DFT results

With HSE, we obtain for rhombohedral Tl$_6$WO$_{12}$ (R$\bar{3}$) a theoretical band gap of 1.45 eV. With HSE, we obtain for orthorhombic strontium peroxide (Immm) a theoretical band gap of 4.25 eV.